DFT results

We ran DFT-LDA on B2PN [P-4m2] (remark: doubtful: it includes the strain energy of another functional's geometry) and found that its BN–BP mixing energy (F4̄3m endmembers as reference) is 540.7 meV per atom.